Computed values

Calculations on KIBr2 in R-3m, rhombohedral with DFT-r2SCAN (remark: doubtful: two programs disagree under PBEsol) yield a lowest q = 0 optical phonon frequency ν_opt (minus sign if imaginary) of 22.25 1/cm.
Calculations on La2CoRh2Ni in C2/m, monoclinic (-0.8% uniaxial strain along [010]) with MACE-MPA-0 (machine-learned potential) yield a lowest q = 0 optical phonon frequency ν_opt (minus sign if imaginary) of 72.91 1/cm.
Calculations on SrLaAgSe3 in Cmcm, orthorhombic with DFT-r2SCAN yield a lowest q = 0 optical phonon frequency ν_opt (minus sign if imaginary) of 40.04 1/cm, a mean high-frequency relative permittivity of 6.345 and a mean long-wavelength refractive index of 2.519.
With DFT-r2SCAN, we obtain for AgAl3 in Pmmm, orthorhombic (on the lattice of NiAl3) a lowest q = 0 optical phonon frequency ν_opt (minus sign if imaginary) of 149.3 1/cm.
Calculations on Cd3Hg3Se5Te in P3m1, trigonal (-1% biaxial strain in the (10-10) plane) with DFT-r2SCAN yield a lowest q = 0 optical phonon frequency ν_opt (minus sign if imaginary) of 14.64 1/cm.
With DFT-r2SCAN, we obtain for Ir3Au in R-3m, rhombohedral (-1% biaxial strain in the (0001) plane) a lowest q = 0 optical phonon frequency ν_opt (minus sign if imaginary) of 55.75 1/cm.
With GAM, we obtain for Zn2Y2Cu2As3P in Cm (+2% biaxial strain in the (001) plane) a lowest q = 0 optical phonon frequency ν_opt (minus sign if imaginary) of 28.22 1/cm.
Calculations on Zr4PtCu in I422, tetragonal with PET-OMAD-S (machine-learned potential) yield a lowest q = 0 optical phonon frequency ν_opt (minus sign if imaginary) of 80.79 1/cm.
Calculations on Ca5Ga in P4/mmm with MACE-MPA-0 (machine-learned potential) yield a lowest q = 0 optical phonon frequency ν_opt (minus sign if imaginary) of 56.08 1/cm.
Calculations on CoNi2Pd in R-3m, rhombohedral with DFT-r2SCAN yield a lowest q = 0 optical phonon frequency ν_opt (minus sign if imaginary) of 77.82 1/cm.
With MACE-MPA-0 (machine-learned potential), we obtain for Nb2Ta in C2/m, monoclinic (+1.5% uniaxial strain along [100], other dimensions held) a lowest q = 0 optical phonon frequency ν_opt (minus sign if imaginary) of 132.5 1/cm.
Calculations on In2Te5 in I4/m, tetragonal with PET-OMAD-S (machine-learned potential) yield a lowest q = 0 optical phonon frequency ν_opt (minus sign if imaginary) of 39.30 1/cm.
With DFT-r2SCAN, we obtain for ordered Hg0.25Zn0.75S in P3m1, trigonal a lowest q = 0 optical phonon frequency ν_opt (minus sign if imaginary) of 29.66 1/cm, a mean κ_lat (T = 300 K) of 3.357 W/m-K and a κ_lat ⊥ c at 300 K of 4.218 W/m-K.
Calculations on CaMo2O5 in P21/m, monoclinic with PET-MAD-S 1.6 (machine-learned potential) yield a lowest q = 0 optical phonon frequency ν_opt (minus sign if imaginary) of 92.51 1/cm.
With DFT-r2SCAN, we obtain for alpha-NaFeO2-type SrHfN2 a lowest q = 0 optical phonon frequency ν_opt (minus sign if imaginary) of 89.85 1/cm.
With PET-OMat-S (machine-learned potential), we obtain for TiNiPtAl in F-43m, cubic a lowest q = 0 optical phonon frequency ν_opt (minus sign if imaginary) of 26.05 1/cm.